Simulation summary

Q: What does HSE06-D3(BJ)//r2SCAN+rVV10 give for MoCl5 adsorbed on a full inhibitor layer of CF3COOH (bound by CF3COOH + OH* → C2O2F3* + H2O; 3.6 per nm²), less one molecule per cell, on non-crystalline Al2O3 with 7.2 surface OH groups per square nanometer (1.11 nm² cell) (remark: not checked against measurements; one patch of a glass that a learned potential made; the slab has a lower form)?
A: The molecular adsorption energy (negative if bound) is -1.21 eV.